Relaxed structures from a DFT study of the reaction O-Hf(C5H5)(NMe2)2* + H2O → O-Hf(C5H5)(NMe2)(OH)* + HNMe2 (co-reactant's ligand exchange; following O-H* + HfCp(NMe2)3 → O-Hf(C5H5)(NMe2)2* + HNMe2; the grafted Hf is bonded to two O and one OH of the surface) on hydroxylated monoclinic ZrO2(001), with 7.5 bridging OH per nm²

They can include metastable forms and reference structures, such as a clean host or a free molecule. Learned potentials proposed many of the starting structures, and made any amorphous part.

A slab (C9H32HfN2O72Zr32), relaxed in r2SCAN+rVV10 with the first 36 atoms held:
148
Lattice="10.2553 0 0 0 10.4642 0 0 0 30" pbc="T T F"
H 3.344 1.965 6.001
H 8.471 1.965 6.001
H 3.344 7.197 6
H 8.47 7.197 6.002
O 3.894 1.322 6.456
O 9.021 1.323 6.457
O 3.893 6.554 6.456
O 9.021 6.554 6.457
H 0.603 0.282 6.557
H 5.73 0.278 6.562
H 0.602 5.511 6.561
H 5.73 5.51 6.561
O 4.349 3.903 6.783
O 9.478 3.904 6.783
O 4.349 9.136 6.783
O 9.477 9.136 6.783
O 1.222 0.825 7.076
O 6.349 0.824 7.077
O 1.222 6.057 7.077
O 6.349 6.056 7.077
Zr 3.026 5.014 7.702
Zr 8.153 5.014 7.702
Zr 3.026 10.246 7.702
Zr 8.154 10.246 7.702
Zr 5.121 2.435 7.93
Zr 10.249 2.435 7.93
Zr 5.122 7.667 7.93
Zr 10.249 7.667 7.93
O 1.74 3.493 8.247
O 6.868 3.492 8.246
O 1.74 8.725 8.247
O 6.868 8.724 8.246
O 3.649 1.244 9.036
O 8.777 1.244 9.037
O 3.649 6.476 9.036
O 8.777 6.476 9.037
O 4.072 3.926 9.341
O 9.194 3.925 9.347
O 4.069 9.157 9.334
O 9.197 9.155 9.335
O 0.864 1.635 9.836
O 5.985 1.646 9.845
O 0.861 6.864 9.843
O 5.986 6.876 9.854
Zr 2.498 2.798 10.237
Zr 7.616 2.809 10.25
Zr 2.497 8.027 10.233
Zr 7.627 8.033 10.24
Zr 4.757 0.224 10.669
Zr 9.884 0.226 10.67
Zr 4.774 5.449 10.687
Zr 9.882 5.457 10.68
O 1.306 4.276 10.999
O 6.453 4.294 11.009
O 1.304 9.505 10.99
O 6.443 9.518 10.985
O 3.188 1.336 11.616
O 8.313 1.341 11.625
O 3.193 6.57 11.628
O 8.313 6.567 11.637
O 3.658 3.877 11.922
O 3.656 9.114 11.907
O 8.786 9.102 11.917
O 8.789 3.89 11.951
O 0.4 0.931 12.549
O 5.529 0.923 12.56
O 5.524 6.142 12.599
O 0.403 6.16 12.569
Zr 2.084 4.985 12.867
Zr 7.25 5.009 12.935
Zr 2.077 10.218 12.866
Zr 7.222 10.223 12.866
Zr 4.35 2.415 13.303
Zr 9.468 2.426 13.316
Zr 9.45 7.639 13.321
Zr 4.344 7.669 13.289
O 0.885 3.547 13.692
O 6.035 3.543 13.678
O 0.867 8.769 13.702
O 6.002 8.781 13.669
O 2.779 1.274 14.188
O 7.888 1.306 14.211
O 2.756 6.532 14.218
O 7.896 6.55 14.243
O 3.218 3.97 14.504
O 3.199 9.196 14.48
O 8.339 9.224 14.486
O 8.398 3.995 14.599
O 10.22 1.697 15.267
O 5.058 1.779 15.314
O 5.023 7.033 15.341
O 10.193 6.993 15.366
Zr 1.663 2.772 15.606
Zr 6.85 2.783 15.589
Zr 1.702 7.99 15.582
Zr 6.854 7.988 15.6
Zr 3.807 0.21 15.817
Zr 3.822 5.453 15.786
Zr 8.907 0.222 15.851
Zr 9.054 5.424 16.104
O 5.614 4.473 16.377
O 0.518 9.639 16.397
O 5.611 9.652 16.409
O 0.6 4.284 16.508
H 6.274 5.164 16.64
O 7.498 1.252 16.746
O 2.493 1.302 16.763
O 2.348 6.386 16.797
O 7.468 6.492 16.78
H 1.136 10.248 16.843
H 6.246 10.28 16.816
O 8.064 9.115 17.032
O 8.005 3.824 17.076
O 3.077 3.879 17.109
O 2.96 9.046 17.053
H 3.639 8.462 17.404
H 3.638 3.188 17.474
H 8.655 8.498 17.472
H 9.568 2.688 17.838
H 7.666 3.872 17.972
H 0.042 7.867 18.02
H 0.208 1.18 18.147
Hf 1.549 4.849 18.346
N 9.806 5.841 18.444
C 10.161 2.156 18.574
H 4.463 6.261 18.642
C 9.751 7.267 18.752
H 8.702 7.586 18.804
N 1.068 2.907 19.006
H 2.053 1.074 19.286
H 7.886 5.519 19.284
C 3.663 5.987 19.319
H 2.359 7.787 19.315
H 9.505 1.905 19.425
H 9.005 4.125 19.424
C 8.931 5.21 19.445
C 2.574 6.799 19.695
H 10.175 7.507 19.734
C 1.838 1.998 19.841
H 4.25 3.933 19.924
C 3.555 4.756 20.002
H 2.791 2.412 20.154
H 9.201 5.527 20.461
C 1.798 6.067 20.621
H 1.279 1.711 20.747
C 2.403 4.812 20.815
H 0.907 6.411 21.121
H 2.032 4.032 21.458

A slab (C9H34HfN2O73Zr32), relaxed in r2SCAN+rVV10 with the first 36 atoms held:
151
Lattice="10.2553 0 0 0 10.4642 0 0 0 30" pbc="T T F"
H 3.344 1.965 6.001
H 8.471 1.965 6.001
H 3.344 7.197 6
H 8.47 7.197 6.002
O 3.894 1.322 6.456
O 9.021 1.323 6.457
O 3.893 6.554 6.456
O 9.021 6.554 6.457
H 0.603 0.282 6.557
H 5.73 0.278 6.562
H 0.602 5.511 6.561
H 5.73 5.51 6.561
O 4.349 3.903 6.783
O 9.478 3.904 6.783
O 4.349 9.136 6.783
O 9.477 9.136 6.783
O 1.222 0.825 7.076
O 6.349 0.824 7.077
O 1.222 6.057 7.077
O 6.349 6.056 7.077
Zr 3.026 5.014 7.702
Zr 8.153 5.014 7.702
Zr 3.026 10.246 7.702
Zr 8.154 10.246 7.702
Zr 5.121 2.435 7.93
Zr 10.249 2.435 7.93
Zr 5.122 7.667 7.93
Zr 10.249 7.667 7.93
O 1.74 3.493 8.247
O 6.868 3.492 8.246
O 1.74 8.725 8.247
O 6.868 8.724 8.246
O 3.649 1.244 9.036
O 8.777 1.244 9.037
O 3.649 6.476 9.036
O 8.777 6.476 9.037
O 4.071 3.925 9.341
O 9.194 3.925 9.347
O 4.069 9.156 9.334
O 9.197 9.155 9.336
O 0.864 1.635 9.838
O 5.987 1.644 9.843
O 0.862 6.864 9.843
O 5.987 6.875 9.852
Zr 2.497 2.8 10.237
Zr 7.616 2.809 10.25
Zr 2.497 8.028 10.235
Zr 7.627 8.032 10.239
Zr 4.758 0.224 10.667
Zr 9.885 0.225 10.67
Zr 4.772 5.45 10.687
Zr 9.883 5.456 10.679
O 1.306 4.277 10.999
O 6.451 4.292 11.009
O 1.305 9.505 10.992
O 6.442 9.517 10.986
O 3.189 1.336 11.616
O 8.314 1.34 11.628
O 3.191 6.57 11.631
O 8.315 6.567 11.634
O 3.656 3.88 11.922
O 8.788 3.889 11.948
O 3.657 9.115 11.911
O 8.785 9.102 11.918
O 0.4 0.929 12.551
O 5.534 0.929 12.552
O 5.526 6.149 12.593
O 0.402 6.159 12.57
Zr 2.083 4.986 12.87
Zr 7.252 5.016 12.928
Zr 2.079 10.218 12.87
Zr 7.22 10.222 12.865
Zr 4.346 2.413 13.298
Zr 9.471 2.425 13.314
Zr 9.453 7.64 13.322
Zr 4.342 7.666 13.294
O 0.884 3.545 13.689
O 6.027 3.557 13.682
O 0.872 8.767 13.704
O 6.002 8.78 13.67
O 2.78 1.276 14.186
O 7.881 1.311 14.218
O 2.753 6.532 14.225
O 7.896 6.556 14.236
O 3.216 3.971 14.507
O 3.201 9.201 14.488
O 8.34 9.231 14.489
O 8.393 4 14.589
O 10.207 1.7 15.267
O 5.064 1.772 15.286
O 5.023 7.022 15.337
O 10.193 6.993 15.367
Zr 1.663 2.768 15.609
Zr 6.851 2.779 15.559
Zr 1.704 7.991 15.589
Zr 6.851 7.984 15.596
Zr 3.806 0.216 15.828
Zr 3.813 5.446 15.798
Zr 8.905 0.22 15.858
Zr 9.065 5.419 16.102
O 5.629 4.501 16.4
O 0.51 9.64 16.394
O 5.607 9.641 16.408
O 0.602 4.282 16.501
H 6.299 5.204 16.62
O 2.451 1.277 16.748
O 7.474 1.242 16.76
O 2.347 6.383 16.804
O 7.464 6.48 16.771
H 1.134 10.266 16.814
H 6.248 10.269 16.805
O 8.061 9.109 17.033
O 8.013 3.803 17.054
O 3.084 3.856 17.118
O 2.957 9.044 17.055
H 3.629 8.461 17.422
H 3.621 3.156 17.525
H 8.649 8.496 17.482
H 9.583 2.661 17.807
H 5.567 3.358 17.918
H 7.771 3.792 17.982
H 0.024 7.849 18.013
H 0.201 1.15 18.16
H 6.13 1.939 18.172
O 5.398 2.533 18.411
Hf 1.55 4.832 18.354
N 9.796 5.82 18.436
C 10.158 2.137 18.563
H 4.448 6.242 18.679
C 9.733 7.247 18.743
H 8.681 7.558 18.792
N 1.066 2.887 18.993
H 2.044 1.052 19.281
H 7.871 5.473 19.261
C 3.641 5.968 19.348
H 2.337 7.771 19.325
H 9.487 1.909 19.41
H 9.015 4.102 19.432
C 8.92 5.186 19.435
C 2.547 6.783 19.708
H 10.152 7.488 19.726
C 1.839 1.981 19.832
H 4.215 3.91 19.955
C 3.525 4.737 20.031
H 2.8 2.39 20.125
H 9.174 5.517 20.45
C 1.759 6.053 20.624
H 1.285 1.706 20.744
C 2.361 4.796 20.825
H 0.862 6.398 21.114
H 1.98 4.015 21.462

A slab (C9H34HfN2O73Zr32), relaxed in r2SCAN+rVV10 with the first 36 atoms held:
151
Lattice="10.2553 0 0 0 10.4642 0 0 0 30" pbc="T T F"
H 3.344 1.965 6.001
H 8.471 1.965 6.001
H 3.344 7.197 6
H 8.47 7.197 6.002
O 3.894 1.322 6.456
O 9.021 1.323 6.457
O 3.893 6.554 6.456
O 9.021 6.554 6.457
H 0.603 0.282 6.557
H 5.73 0.278 6.562
H 0.602 5.511 6.561
H 5.73 5.51 6.561
O 4.349 3.903 6.783
O 9.478 3.904 6.783
O 4.349 9.136 6.783
O 9.477 9.136 6.783
O 1.222 0.825 7.076
O 6.349 0.824 7.077
O 1.222 6.057 7.077
O 6.349 6.056 7.077
Zr 3.026 5.014 7.702
Zr 8.153 5.014 7.702
Zr 3.026 10.246 7.702
Zr 8.154 10.246 7.702
Zr 5.121 2.435 7.93
Zr 10.249 2.435 7.93
Zr 5.122 7.667 7.93
Zr 10.249 7.667 7.93
O 1.74 3.493 8.247
O 6.868 3.492 8.246
O 1.74 8.725 8.247
O 6.868 8.724 8.246
O 3.649 1.244 9.036
O 8.777 1.244 9.037
O 3.649 6.476 9.036
O 8.777 6.476 9.037
O 4.07 3.925 9.342
O 9.197 3.925 9.345
O 4.069 9.156 9.33
O 9.197 9.155 9.334
O 0.863 1.636 9.838
O 5.986 1.646 9.843
O 0.862 6.865 9.843
O 5.985 6.876 9.853
Zr 2.494 2.802 10.24
Zr 7.617 2.809 10.246
Zr 2.498 8.028 10.233
Zr 7.628 8.03 10.238
Zr 4.757 0.223 10.665
Zr 9.88 0.226 10.669
Zr 4.772 5.449 10.686
Zr 9.89 5.454 10.682
O 1.314 4.283 11.002
O 6.454 4.297 10.999
O 1.3 9.503 10.99
O 6.442 9.518 10.978
O 3.184 1.334 11.617
O 8.311 1.341 11.625
O 3.188 6.568 11.641
O 8.316 6.565 11.641
O 3.66 3.878 11.928
O 8.792 3.887 11.941
O 3.654 9.109 11.895
O 8.783 9.099 11.915
O 0.398 0.934 12.546
O 5.523 0.92 12.553
O 5.525 6.143 12.591
O 0.411 6.162 12.573
Zr 2.101 4.996 12.885
Zr 7.245 5.003 12.923
Zr 2.081 10.228 12.852
Zr 7.215 10.217 12.861
Zr 4.356 2.419 13.305
Zr 9.465 2.426 13.31
Zr 9.442 7.628 13.321
Zr 4.34 7.662 13.293
O 0.897 3.542 13.677
O 6.043 3.522 13.654
O 0.849 8.785 13.706
O 5.991 8.784 13.665
O 2.771 1.291 14.193
O 7.889 1.292 14.207
O 2.753 6.544 14.262
O 7.893 6.537 14.252
O 3.193 9.219 14.448
O 3.241 4.01 14.525
O 8.327 9.207 14.482
O 8.379 3.995 14.569
O 10.224 1.694 15.263
O 5.07 1.754 15.301
O 5.034 7.027 15.315
O 10.196 6.965 15.359
Zr 1.688 2.756 15.562
Zr 6.856 2.768 15.572
Zr 1.683 8.014 15.553
Zr 6.842 7.998 15.606
Zr 3.809 0.194 15.821
Zr 8.917 0.205 15.834
Zr 3.849 5.491 15.871
Zr 8.988 5.438 16.079
O 5.615 4.41 16.317
O 0.488 9.656 16.406
O 5.634 9.682 16.401
O 0.522 4.237 16.497
O 2.493 1.305 16.767
O 7.586 1.294 16.775
H 6.233 4.993 16.802
O 2.312 6.407 16.849
O 7.469 6.515 16.783
H 1.132 10.248 16.84
H 6.262 10.285 16.845
O 2.938 9.028 16.946
O 8.068 9.112 17.038
O 2.988 3.844 17.074
O 7.963 3.833 17.111
H 3.513 3.165 17.509
H 8.629 8.493 17.513
H 8.304 3.151 17.693
H 3.293 8.495 17.684
H 0.188 7.938 18.133
H 9.976 2.568 18.219
Hf 1.453 4.996 18.168
H 5.796 6.203 18.381
N 9.8 5.923 18.457
H 0.873 1.344 18.739
C 4.817 6.37 18.809
C 9.886 7.334 18.853
H 4.77 8.586 18.938
H 8.875 7.746 18.984
C 0.35 2.257 19.056
C 4.283 7.639 19.136
H 7.838 5.617 19.206
C 3.967 5.39 19.346
N 1.306 3.306 19.415
H 8.905 4.219 19.388
H 4.204 4.338 19.397
C 8.865 5.304 19.421
H 2.97 2.02 19.722
H 0.118 7.45 19.829
C 3.08 7.451 19.815
H 9.953 1.997 19.902
C 2.853 6.052 19.951
H 2.433 8.228 20.197
C 2.312 2.705 20.282
H 9.12 5.606 20.44
H 2.154 5.618 20.665
H 2.928 3.46 20.77
H 1.839 2.105 21.071
H 0.549 4.093 21.086
O 0.305 4.482 21.947
H 0.91 4.089 22.581

A slab (C9H34HfN2O73Zr32), relaxed in r2SCAN+rVV10 with the first 36 atoms held:
151
Lattice="10.2553 0 0 0 10.4642 0 0 0 30" pbc="T T F"
H 3.344 1.965 6.001
H 8.471 1.965 6.001
H 3.344 7.197 6
H 8.47 7.197 6.002
O 3.894 1.322 6.456
O 9.021 1.323 6.457
O 3.893 6.554 6.456
O 9.021 6.554 6.457
H 0.603 0.282 6.557
H 5.73 0.278 6.562
H 0.602 5.511 6.561
H 5.73 5.51 6.561
O 4.349 3.903 6.783
O 9.478 3.904 6.783
O 4.349 9.136 6.783
O 9.477 9.136 6.783
O 1.222 0.825 7.076
O 6.349 0.824 7.077
O 1.222 6.057 7.077
O 6.349 6.056 7.077
Zr 3.026 5.014 7.702
Zr 8.153 5.014 7.702
Zr 3.026 10.246 7.702
Zr 8.154 10.246 7.702
Zr 5.121 2.435 7.93
Zr 10.249 2.435 7.93
Zr 5.122 7.667 7.93
Zr 10.249 7.667 7.93
O 1.74 3.493 8.247
O 6.868 3.492 8.246
O 1.74 8.725 8.247
O 6.868 8.724 8.246
O 3.649 1.244 9.036
O 8.777 1.244 9.037
O 3.649 6.476 9.036
O 8.777 6.476 9.037
O 4.069 3.926 9.344
O 9.198 3.925 9.343
O 4.069 9.156 9.33
O 9.198 9.155 9.332
O 0.863 1.637 9.838
O 5.984 1.649 9.848
O 0.863 6.864 9.844
O 5.983 6.879 9.857
Zr 2.494 2.801 10.241
Zr 7.619 2.808 10.245
Zr 2.498 8.029 10.233
Zr 7.629 8.031 10.237
Zr 4.756 0.223 10.666
Zr 9.881 0.226 10.669
Zr 4.771 5.449 10.687
Zr 9.891 5.453 10.681
O 1.314 4.279 11.007
O 6.456 4.3 10.994
O 1.302 9.506 10.989
O 6.444 9.522 10.974
O 3.183 1.336 11.619
O 8.31 1.339 11.623
O 3.187 6.568 11.642
O 8.317 6.564 11.637
O 3.66 3.878 11.933
O 8.794 3.884 11.936
O 3.654 9.108 11.895
O 8.785 9.099 11.908
O 0.398 0.934 12.549
O 5.514 0.908 12.564
O 5.52 6.134 12.597
O 0.412 6.16 12.572
Zr 2.1 4.994 12.89
Zr 7.244 4.999 12.917
Zr 2.084 10.231 12.854
Zr 7.214 10.218 12.857
Zr 4.354 2.42 13.311
Zr 9.466 2.427 13.311
Zr 9.447 7.633 13.312
Zr 4.336 7.66 13.292
O 6.054 3.503 13.643
O 0.895 3.547 13.69
O 0.856 8.783 13.7
O 5.998 8.768 13.655
O 2.77 1.292 14.198
O 7.891 1.291 14.204
O 7.899 6.537 14.243
O 2.752 6.54 14.264
O 3.198 9.22 14.449
O 3.239 4.006 14.535
O 8.326 9.206 14.469
O 8.381 3.999 14.556
O 10.213 1.706 15.274
O 5.065 1.767 15.318
O 5.024 7.035 15.319
O 10.193 6.979 15.352
Zr 1.676 2.768 15.585
Zr 6.861 2.767 15.576
Zr 1.689 8.011 15.554
Zr 6.834 7.991 15.591
Zr 3.804 0.2 15.823
Zr 8.921 0.192 15.825
Zr 3.854 5.482 15.878
Zr 8.988 5.445 16.055
O 5.659 4.439 16.277
O 0.5 9.662 16.392
O 5.646 9.69 16.377
O 0.508 4.256 16.518
H 6.276 5.095 16.681
O 2.467 1.298 16.763
O 7.585 1.27 16.765
O 2.313 6.4 16.848
O 7.438 6.469 16.76
H 1.135 10.264 16.825
H 6.273 10.308 16.805
O 2.951 9.028 16.951
O 8.084 9.067 17.021
O 8.021 3.807 17.11
O 2.995 3.857 17.097
H 8.683 8.432 17.424
H 8.552 3.093 17.477
H 3.518 3.188 17.549
H 3.325 8.474 17.662
Hf 1.433 5.023 18.192
H 0.659 7.904 18.248
N 9.835 6.061 18.52
H 10.222 1.814 18.622
H 5.647 5.622 18.552
H 5.148 8.24 18.632
C 4.724 6.075 18.883
C 10.162 7.451 18.894
H 9.262 8.078 18.893
C 4.485 7.461 18.989
H 9.472 3.352 19.127
H 8.258 4.755 19.131
H 2.177 1.361 19.214
C 0.005 2.639 19.356
N 1.316 3.282 19.363
C 8.726 5.688 19.427
H 7.943 6.452 19.375
C 3.669 5.405 19.545
H 3.31 2.616 19.698
C 3.268 7.649 19.662
C 2.277 2.28 19.803
H 3.692 4.371 19.849
H 0.28 7.51 19.924
H 2.799 8.599 19.883
C 2.751 6.38 20.012
H 10.016 2.215 20.339
H 9.076 5.613 20.462
H 1.926 6.191 20.693
H 2.124 2.02 20.86
H 0.983 4.122 21.085
O 0.624 4.493 21.916
H 1.357 4.481 22.536

A slab (C9H32HfN2O72Zr32), relaxed in r2SCAN+rVV10 with the first 36 atoms held:
148
Lattice="10.2553 0 0 0 10.4642 0 0 0 30" pbc="T T F"
H 3.344 1.965 6.001
H 8.471 1.965 6.001
H 3.344 7.197 6
H 8.47 7.197 6.002
O 3.894 1.322 6.456
O 9.021 1.323 6.457
O 3.894 6.554 6.456
O 9.021 6.554 6.456
H 0.603 0.282 6.557
H 5.73 0.278 6.562
H 0.602 5.511 6.561
H 5.73 5.51 6.561
O 4.349 3.903 6.783
O 9.478 3.904 6.783
O 4.349 9.136 6.783
O 9.477 9.136 6.783
O 1.222 0.825 7.076
O 6.349 0.824 7.078
O 1.222 6.057 7.077
O 6.349 6.056 7.077
Zr 3.026 5.014 7.702
Zr 8.153 5.014 7.702
Zr 3.026 10.246 7.702
Zr 8.154 10.246 7.702
Zr 5.121 2.435 7.93
Zr 10.249 2.435 7.93
Zr 5.122 7.667 7.93
Zr 10.249 7.667 7.93
O 1.74 3.493 8.247
O 6.868 3.492 8.246
O 1.74 8.725 8.247
O 6.868 8.724 8.246
O 3.649 1.244 9.036
O 8.777 1.244 9.037
O 3.649 6.476 9.036
O 8.777 6.476 9.036
O 4.071 3.926 9.342
O 9.196 3.925 9.345
O 4.069 9.156 9.331
O 9.198 9.155 9.333
O 0.863 1.636 9.838
O 5.984 1.648 9.847
O 0.861 6.866 9.844
O 5.984 6.878 9.856
Zr 2.496 2.801 10.239
Zr 7.617 2.81 10.246
Zr 2.498 8.028 10.233
Zr 7.629 8.03 10.239
Zr 4.756 0.223 10.666
Zr 9.881 0.226 10.669
Zr 4.773 5.448 10.687
Zr 9.888 5.454 10.682
O 1.315 4.284 10.999
O 6.457 4.3 10.998
O 1.302 9.505 10.989
O 6.443 9.519 10.977
O 3.184 1.334 11.617
O 8.31 1.341 11.625
O 3.189 6.568 11.639
O 8.315 6.565 11.641
O 3.662 3.876 11.926
O 8.793 3.888 11.941
O 3.653 9.109 11.897
O 8.785 9.098 11.912
O 0.396 0.932 12.548
O 5.52 0.912 12.558
O 5.521 6.137 12.599
O 0.409 6.16 12.573
Zr 2.098 4.994 12.88
Zr 7.247 5.003 12.926
Zr 2.08 10.227 12.855
Zr 7.217 10.218 12.859
Zr 4.361 2.419 13.305
Zr 9.464 2.428 13.311
Zr 9.445 7.63 13.321
Zr 4.336 7.662 13.292
O 6.054 3.509 13.646
O 0.899 3.539 13.674
O 0.853 8.782 13.704
O 5.992 8.779 13.663
O 2.777 1.29 14.193
O 7.889 1.293 14.207
O 2.75 6.54 14.255
O 7.893 6.542 14.253
O 3.24 4.004 14.52
O 3.194 9.218 14.454
O 8.326 9.209 14.473
O 8.383 4 14.572
O 10.223 1.699 15.26
O 5.071 1.764 15.314
O 5.018 7.038 15.322
O 10.192 6.975 15.365
Zr 1.692 2.751 15.559
Zr 6.864 2.775 15.582
Zr 1.69 8.012 15.562
Zr 6.834 7.995 15.596
Zr 3.812 0.196 15.825
Zr 8.922 0.2 15.825
Zr 3.843 5.482 15.856
Zr 8.987 5.449 16.096
O 5.644 4.447 16.279
O 0.504 9.671 16.397
O 5.637 9.683 16.399
O 0.532 4.238 16.501
H 6.261 5.097 16.692
O 2.482 1.295 16.763
O 7.596 1.289 16.771
O 2.324 6.413 16.839
O 7.424 6.488 16.778
H 1.14 10.274 16.828
H 6.269 10.288 16.835
O 2.951 9.03 16.967
O 8.068 9.095 17.017
O 2.997 3.838 17.081
O 7.993 3.825 17.129
H 3.529 3.18 17.538
H 8.615 8.487 17.52
H 8.438 3.124 17.614
H 3.334 8.457 17.652
H 10.237 2.297 17.925
H 0.201 8 18.041
Hf 1.451 4.973 18.178
N 9.809 5.996 18.42
H 5.584 5.531 18.627
H 5.05 8.143 18.722
C 9.932 7.407 18.792
C 0.266 2.209 18.977
C 4.663 5.974 18.98
H 8.937 7.836 18.98
H 0.844 1.279 19.081
C 4.393 7.354 19.07
H 8.818 4.338 19.328
H 7.899 5.852 19.326
N 1.028 3.367 19.415
C 8.9 5.415 19.428
H 9.598 2.088 19.568
C 3.612 5.276 19.614
H 0.219 7.534 19.738
C 3.159 7.52 19.712
H 3.632 4.226 19.874
H 2.664 8.461 19.914
C 2.659 6.241 20.056
H 9.267 5.63 20.441
H 1.824 6.059 20.727
C 1.372 3.166 20.812
H 1.98 2.259 20.95
H 1.93 4.005 21.224
H 0.466 3.038 21.423

A slab (C7H27HfNO73Zr32), relaxed in r2SCAN+rVV10 with the first 36 atoms held:
141
Lattice="10.2553 0 0 0 10.4642 0 0 0 30" pbc="T T F"
H 3.344 1.965 6.001
H 8.471 1.965 6.001
H 3.344 7.197 6
H 8.47 7.197 6.002
O 3.894 1.322 6.456
O 9.021 1.323 6.457
O 3.893 6.554 6.456
O 9.021 6.554 6.457
H 0.603 0.282 6.557
H 5.73 0.278 6.562
H 0.602 5.511 6.561
H 5.73 5.51 6.561
O 4.349 3.903 6.783
O 9.478 3.904 6.783
O 4.349 9.136 6.783
O 9.477 9.136 6.783
O 1.222 0.825 7.076
O 6.349 0.824 7.077
O 1.222 6.057 7.077
O 6.349 6.056 7.077
Zr 3.026 5.014 7.702
Zr 8.153 5.014 7.702
Zr 3.026 10.246 7.702
Zr 8.154 10.246 7.702
Zr 5.121 2.435 7.93
Zr 10.249 2.435 7.93
Zr 5.122 7.667 7.93
Zr 10.249 7.667 7.93
O 1.74 3.493 8.247
O 6.868 3.492 8.246
O 1.74 8.725 8.247
O 6.868 8.724 8.246
O 3.649 1.244 9.036
O 8.777 1.244 9.037
O 3.649 6.476 9.036
O 8.777 6.476 9.037
O 4.069 3.925 9.347
O 9.196 3.925 9.341
O 4.069 9.157 9.335
O 9.197 9.155 9.336
O 0.863 1.637 9.84
O 5.989 1.642 9.842
O 0.862 6.867 9.841
O 5.987 6.872 9.853
Zr 2.495 2.8 10.241
Zr 7.62 2.806 10.244
Zr 2.497 8.03 10.235
Zr 7.626 8.032 10.24
Zr 4.758 0.226 10.669
Zr 9.885 0.223 10.672
Zr 4.766 5.453 10.688
Zr 9.887 5.456 10.675
O 1.313 4.282 10.999
O 6.445 4.286 11.007
O 1.307 9.507 10.991
O 6.438 9.515 10.988
O 3.189 1.34 11.62
O 8.312 1.34 11.626
O 3.191 6.573 11.631
O 8.317 6.567 11.632
O 3.656 3.882 11.946
O 8.793 3.882 11.928
O 3.658 9.117 11.911
O 8.783 9.11 11.917
O 0.4 0.928 12.553
O 5.53 0.928 12.558
O 5.527 6.149 12.592
O 0.41 6.16 12.563
Zr 2.08 4.979 12.885
Zr 7.242 4.998 12.909
Zr 2.09 10.232 12.869
Zr 7.216 10.22 12.87
Zr 4.35 2.413 13.318
Zr 9.467 2.422 13.306
Zr 9.464 7.645 13.313
Zr 4.339 7.666 13.292
O 0.897 3.521 13.678
O 6.02 3.551 13.69
O 0.867 8.804 13.705
O 5.996 8.781 13.676
O 2.784 1.273 14.205
O 7.897 1.293 14.217
O 2.76 6.521 14.227
O 7.909 6.534 14.237
O 8.378 3.984 14.529
O 3.204 9.198 14.49
O 8.33 9.211 14.492
O 3.219 3.953 14.561
O 5.101 1.749 15.312
O 10.213 1.71 15.301
O 5.027 7.024 15.333
O 10.2 7.029 15.3
Zr 6.874 2.777 15.593
Zr 1.703 8.018 15.578
Zr 6.847 7.986 15.607
Zr 1.629 2.809 15.652
Zr 3.814 0.232 15.832
Zr 3.841 5.448 15.804
Zr 8.929 0.193 15.851
Zr 9.01 5.449 15.986
O 0.603 4.428 16.359
O 5.628 4.438 16.379
O 0.525 9.645 16.448
O 5.639 9.648 16.432
O 7.582 1.261 16.776
O 2.544 1.375 16.778
H 6.269 5.091 16.753
O 2.405 6.454 16.804
O 7.44 6.472 16.756
H 1.137 10.221 16.939
H 6.263 10.262 16.867
O 8.055 3.823 17.075
O 2.962 9.093 17.061
O 8.134 9.054 17.069
O 3.009 3.998 17.256
H 8.776 8.421 17.404
H 3.609 8.495 17.446
H 8.576 3.165 17.544
H 3.55 3.295 17.632
O 9.819 6.003 17.995
Hf 1.405 5.095 18.264
H 9.203 6.395 18.616
N 0.849 3.149 18.926
H 4.109 6.665 19.023
H 2.729 2.201 19.122
H 1.849 8.092 19.236
H 9.298 2.088 19.309
H 9.136 3.855 19.279
H 1.356 1.147 19.37
C 1.722 2.172 19.535
C 9.802 3.037 19.562
C 3.218 6.371 19.561
C 2.033 7.125 19.681
H 3.768 4.355 20.332
C 3.042 5.151 20.251
C 1.125 6.368 20.463
H 1.798 2.31 20.63
H 9.877 3.054 20.664
C 1.752 5.159 20.821
H 0.129 6.671 20.751
H 1.313 4.366 21.406
